formula & symmetry & case & method & result \\
\hline
YGaAl2 & P4/mmm & - & r2SCAN meta-GGA & density of states within about 0.4 eV of the Fermi level 0.315 states/eV per atom \\
TiSnPt$_2$Se$_8$ & P-1 & Nb at the Pt position, 1 of 4 replaced & HSE06 hybrid DFT & density of states within about 0.4 eV of the Fermi level 0.129 states/eV per atom \\
La$_2$Pt$_4$Al$_3$Sn & P-4m2 & Zn at the Al position (4-fold site), 6.67% Zn-doped & r²SCAN-L & density of states within about 0.4 eV of the Fermi level 0.585 states/eV per atom \\
Cr$_2$Se$_3$ & P-31c & Ni at the Cr position (site 2 of 3), 1 of 16 replaced & r2SCAN meta-GGA & density of states within about 0.4 eV of the Fermi level 0.204 states/eV per atom; net spin moment of the cell 46.03 μB; largest spin moment on one atom 3.154 μB \\